With r²SCAN, we obtain for a Ga atom (bonded to 4 O; 2.69 Å from the defect) at an O vacancy (charge +2; the missing O was bonded to 2 Ga and 1 Zn; nearest metals Ga at 2.5 Å, Zn at 2.7 Å, Ga at 2.7 Å, Ga at 2.9 Å and Ga at 3.1 Å) in amorphous indium gallium zinc oxide with an atomic ratio of In:Ga:Zn = 1:2:1 (remark: not checked against measurements; a learned potential made the glass; without the cell's charged background, about 0.2 eV higher per unit of positive charge; with the core hole its sign may differ) an initial-state Ga 1s core-level shift (CLS) from the mean Ga binding energy in the defect-free film of 0.36 eV and an initial-state Ga 1s core-level binding energy shift relative to the same atom in the defect-free structure of 0.36 eV.

Calculations on an adsorbed I atom on the Si-terminated Mo$_3$Si(110) surface precovered with 8.9 Cl atoms/nm² (cell cross-section 1.35 nm^2) with rev-vdW-DF2 (remark: this method missed its lab check on clean surfaces; the layer rearranges into a higher form than its reference, and a lower one may exist) yield an energy of adsorption (negative = exothermic) of -1.16 eV and a coverage-induced change in adsorption energy from the clean surface (positive if weaker) of 1.40 eV.

Calculations on the etch step (*Ge)2(*GeH)Ge• + CH3F(g) → (*Ge)2(*GeH)GeF + CH3(g) (the dangling bond taking F from CH3F) on Ge(100)(2×1) with two H atoms per dimer (one on each Ge) (supercell cross-section 1.28 nm²) with r²SCAN+rVV10 (remark: its k-points omit Γ, so the gap may be too wide) yield a lowest unoccupied energy level of the slab relative to vacuum after the reaction step and removal of any gaseous product of -3.83 eV.

Calculations on near-interface In vacancy in Al$_2$O$_3$/In$_{0.5}$Ga$_{0.5}$As(110) (depth 7.0 Å in In$_{0.5}$Ga$_{0.5}$As from interface 2, the lower (110) In$_{0.5}$Ga$_{0.5}$As face in contact with Al$_2$O$_3$, bonded to 4 As) with HSE06 (remark: one site in one model) yield a total spin magnetic moment (q = -3) of 0.00 Bohr magnetons and a closest As–As distance across the vacancy at charge -3 of 3.47 Å.

Calculations on a suspended (110)-oriented film, 1.46 nm in thickness, of platinum dialuminide (space group Fm$\bar{3}$m, #225) (number of atomic layers N = 7) with PBEsol on rescaled r²SCAN geometries (remark: not checked against measurements) yield a formation energy per atom relative to the parent bulk crystal at 0 K of 0.222 eV/atom and a surface excess energy based on nominal area at 0 K of 1.52 J m-2.

With PBEsol, we obtain for the band of the symmetric Ru-N stretch of NH2 bonded to two Ru (one mode per cell) at the reacting site after the step NH3 → NH2* + H* (NH3 dissociates at a bond to H) on adsorbate-free Ru(0001) (supercell cross-section 1.0 nm²) (remark: not checked against measurements; the product may have lower forms) an IR band intensity per simulation cell (electric field along the surface normal) of 0.2 km/mol.

With HSE06 ΔSCF on r²SCAN+rVV10 geometries, we obtain for a Cl atom (bonded to Ga of the surface) of reacted HCl (split into Cl (on Ga) and H (on N)) on bare (10$\bar{1}$0) face of GaN (adsorbate coverage of 1.01 per nm²) (remark: its lab check passed, but had no case like this; other products may be lower) a Cl 2p3/2 core-level binding energy (CLBE, from the surface's pre-adsorption vacuum level, aligned to one measured peak) of 203.31 eV.

With HSE06, we obtain for a missing arsenic atom near the interface of In$_{0.5}$Ga$_{0.5}$As coherently grown on InP(001) (3.7 Å from interface 1 on the In$_{0.5}$Ga$_{0.5}$As side, at a site with 2 Ga and 2 In nearest neighbours) (remark: one site in one model) a total spin magnetic moment (q = +3) of 0.00 Bohr magnetons and a closest In–In distance across the vacancy at charge +3 of 5.01 Å.